We ran r2SCAN on HSE06 geometries on Mg_Si in c-Si (charge -1, spin 1/2, about C3v symmetry, nucleus: Si with 4 Si at 2.35 to 2.36 Å, 3.65 Å from the atom with the most spin, mean of 3 alike) (remark: the isotropic part lacks core polarization) and found that its isotropic ²⁹Si hyperfine coupling a is -23.0 MHz and its axial ²⁹Si hyperfine coupling b (A∥ = a + 2b) is -4.87 MHz.